Computed values

CrAg2 (I4/mmm) / PBEsol+SOC / density of states within about 0.4 eV of the Fermi level: 0.509 states/eV per atom / largest spin moment on one atom: 3.532 μB / largest orbital moment on one atom, in size: 0.029 μB
AgMnTiTe4 (Imma) / DFT-HSE06 / density of states within about 0.4 eV of the Fermi level: 0.302 states/eV per atom / largest spin moment on one atom: 4.206 μB
Cs2LiOsC6N6 (Fm-3m) / DFT-r2SCAN / density of states within about 0.4 eV of the Fermi level: 0.257 states/eV per atom / spin polarisation near the Fermi level: -82.30 % / largest spin moment on one atom: 0.419 μB
MgPt2Ni (P4/mmm), magnetic moments reversed on every other (100) plane / DFT-r2SCAN / density of states within about 0.4 eV of the Fermi level: 0.772 states/eV per atom / largest spin moment on one atom: 0.842 μB
MgHfPtZn (P42/mmc) / HSE12s / density of states within about 0.4 eV of the Fermi level: 0.356 states/eV per atom
Pb3Hg3S2Te4 (P4mm) / LDA (VWN) / density of states within about 0.4 eV of the Fermi level: 0.456 states/eV per atom
Ru4O5 (Cmcm) / DFT-PBEsol / density of states within about 0.4 eV of the Fermi level: 0.790 states/eV per atom
PtPd3Te2Se6 (P1) / DFT-r2SCAN / density of states within about 0.4 eV of the Fermi level: 0.377 states/eV per atom
V2Pt3S3Se7 (P3m1) / v2-sregTM / density of states within about 0.4 eV of the Fermi level: 0.462 states/eV per atom / spin polarisation near the Fermi level: 67.44 % / largest spin moment on one atom: 1.475 μB
Ta2MnS2Se4 (P3m1), spin-restricted / rev-vdW-DF2 / density of states within about 0.4 eV of the Fermi level: 0.763 states/eV per atom / energy relative to the ferromagnetic start: 158.3 meV per Mn atom
Co6Li2CdSi3 (Cmmm), with the lattice vectors of Co6Zn2CdSi3 / DFT-HSE06 (remark: doubtful: the cells may be in different spin or electronic states, so their differences needn't come from the stated change) / density of states within about 0.4 eV of the Fermi level: 0.319 states/eV per atom
In5Ga2SbN8 (P3m1) / DFT-PBEsol / density of states within about 0.4 eV of the Fermi level: 0.128 states/eV per atom